First-principles data

HSE gives Ba2BiSbO6 in R-3 a calculated smallest direct gap of 4.00 eV.

r²SCAN gives Ca3Sc(BO3)3 in R-3 an enthalpy of formation of -3.17 eV/atom.

r²SCAN predicts that Lu2Ni3Si in P63/mmc has a D_calc of 10.47 g/cc, a signed distance to the hull of all other phases (positive above) of -7 meV per atom, an E_coh of 5.22 eV/atom and a DOS(E_F) of 0.42 per eV per atom.

GGA-PBEsol predicts that ThNi2 in P6/mmm has a magnetization M of 0.00 μB per atom.

RPBE predicts that Pd13Sn2 in P-1 (remark: on (−113)) has an areal double-layer capacitance C_dl from DFT-RPBE of 15.3 μF/cm² and an E_pzc from RPBE of 0.13 V.

HSE gives Ag18RhN6Se5O18 in P1 a calculated E_g of 0.92 eV.

r²SCAN gives eta2-CuAl in C2/m an elongation of the crystal's equilibrium form of 1.06, a flatness of the equilibrium crystal shape of 1.06, a dominant facet family's share of the equilibrium crystal shape (ECS) area of 19 %, a ⟨γ⟩_Wulff of 1.458 J/m2, a formation energy at a particle size of 5 nm of -0.081 eV/atom and a particle sphericity from the Wulff construction of 0.95.

r²SCAN predicts that La6Pb3N2 in I4/mmm has a magnetization M of 0.00 μB per atom.